First-principles data

Compound	System	Method	Remark	Result
cyclo-CCHCHCHCH adsorption structure on Mo(321)	-	rev-vdW-DF2	-	nearest surface Mo distance from adsorbate C 2.14 Å; maximum C-C bond length within the adsorbate 1.45 Å; d_C–H of the adsorbed species 1.09 Å
EtCOOH adsorbed on bare β-Mo2N(001)	molecular adsorbate, areal density 0.69 nm⁻²	r2SCAN+rVV10	the surface is metastable, as it has a lower form	minimum C-Mo distance between adsorbate C and surface Mo 2.24 Å; minimum O-Mo distance between adsorbate O and surface Mo 2.02 Å; largest Δr(C–O) upon adsorption 0.193 Å; maximum change in C–C bond length upon adsorption 0.017 Å; largest Δr(C–H) upon adsorption 0.011 Å